- ZrCl4 adsorbed on GaN(0001), with three F for every four top Ga atoms, coverage 0.95 per nm², intact: r2SCAN+rVV10 (remark: not checked against measurements; the slab has an unscreened polarization field; a bond of the surface opens) E_ads (negative for stable adsorption) -3.09 eV
- octafluorocyclobutane adsorbed on bare In0.5Ga0.5As(110), adsorbed as the whole molecule, 0.69 per square nanometre: ωB97M-V//r2SCAN+rVV10 (remark: the same calculation in r2SCAN+rVV10 missed its lab check; the alloy is an ordered stand-in) E_ads (negative for stable adsorption) -0.47 eV
- CH₃CH(CH₃)OH(ads) on Mo(110) with an initial EtCp coverage of 2.3 per nm², supercell area of 1.75 nm²: rev-vdW-DF2 (remark: this method missed its lab check on clean surfaces) adsorption energy (negative values indicate binding) -0.62 eV
- Hf(NMe2)4 adsorbed on 4H-SiC(000-1), with one H on each top C atom, adsorbed as the whole molecule, 1.02 per square nanometre: HSE06-D3//r2SCAN+rVV10 (remark: not checked against measurements) E_ads (negative for stable adsorption) -0.95 eV
- RuCl₂(CO)₃* on B-precovered Ru(0001), 23.6 B nm⁻², supercell area of 1.02 nm²: rev-vdW-DF2 (remark: this method missed its lab check on clean surfaces; the surface itself rearranges; the layer has a lower arrangement that the search missed; the search may have missed a lower arrangement of the layer) adsorption energy (negative values indicate binding) -2.60 eV
- SiCl4 adsorbed on Si-terminated MnP-type RhSi(011) (axes b < a < c) precovered with 3.8 CH2CHCH2 per nm², 1.58 nm² cell: optB88-vdW//rev-vdW-DF2 (remark: the same calculation in rev-vdW-DF2 missed its lab check on clean surfaces; the layer rearranges into a lower form than its reference) adsorption energy (negative values indicate binding) -0.49 eV, adsorption energy relative to that on the clean surface (positive = destabilized) 0.06 eV
- SiH3Cl adsorbed on Co/Si-terminated CoSi(100) precovered with 13.7 Si per nm², 1.17 nm² cell: optB88-vdW//rev-vdW-DF2 (remark: the same calculation in rev-vdW-DF2 missed its lab check on clean surfaces) adsorption energy (negative values indicate binding) -0.43 eV
- SiHCl₃ adsorbed on the Si-terminated (111) face of C54-type TiSi₂ after preadsorption of 13.2 F atoms per nm², supercell area of 1.36 nm²: rev-vdW-DF2 (remark: this method missed its lab check on clean surfaces; the surface itself rearranges; the layer rearranges into a lower form than its reference; the search may have missed a lower arrangement of the layer; may include a further rebuilding of the surface; the layer is metastable) adsorption energy (negative values indicate binding) -0.38 eV
- atomic I adsorbed on Ni/Si-terminated NiSi(111) precovered with 0.6 iPr-dad per nm², 1.54 nm² cell, iPr-dad: 1,4-diisopropyl-1,4-diazabutadiene: RPBE//rev-vdW-DF2 (remark: the same calculation in rev-vdW-DF2 missed its lab check on clean surfaces) adsorption energy (negative values indicate binding) -2.36 eV
- Ta(NMe2)5 adsorbed on fluorinated bixbyite In2O3(111), with 3.4 bridging F per nm², coverage 0.56 per nm², intact: HSE06-D3//r2SCAN+rVV10 (remark: not checked against measurements; a bond of the surface opens) E_ads (negative for stable adsorption) -2.03 eV
- N₂ adsorption on clean P4_2/mnm TiO₂(110), adsorbed as the whole molecule, 0.87 per square nanometre: rev-vdW-DF2//r2SCAN+rVV10 (remark: depends on the slab's thickness) E_ads (negative for stable adsorption) -0.31 eV
- EtSH adsorbed on bare zinc-blende ZnS(110), adsorbed as the whole molecule, 0.82 per square nanometre: rev-vdW-DF2//r2SCAN+rVV10 (remark: the same calculation in r2SCAN+rVV10 missed its lab check) E_ads (negative for stable adsorption) -0.93 eV
- clean InP(110) with adsorbed CF₄, adsorbed as the whole molecule, 0.68 per square nanometre: ωB97M-V//r2SCAN+rVV10 (remark: the same calculation in r2SCAN+rVV10 missed its lab check) E_ads (negative for stable adsorption) -0.26 eV
- acetic acid adsorbed on hydroxylated α-Al2O3(1-102), with 4.1 terminal OH and 4.1 bridging OH per nm², adsorbed as the whole molecule, 0.82 per square nanometre: ωB97M-V//r2SCAN+rVV10 (remark: not checked against measurements; a bond of the surface opens) E_ads (negative for stable adsorption) -2.09 eV
- adsorbed SiBr₂Cl₂ on ZrSi₂(021) (axes c < a < b) with Si termination: optB88-vdW//rev-vdW-DF2 (remark: the same calculation in rev-vdW-DF2 missed its lab check) adsorption energy (negative values indicate binding) -0.56 eV, E_f (vs. HCl(g), SiH₄(g), HBr(g), H₂(g)) -3.73 eV
- adsorbed CH₃CH(CH₃)CH(CH₃)CH₃ on Al/Ru-terminated RuAl(110): RPBE//rev-vdW-DF2 (remark: the same calculation in rev-vdW-DF2 missed its lab check) adsorption energy (negative values indicate binding) 0.24 eV, formation energy referenced to gas-phase CH₄ and H₂ 4.31 eV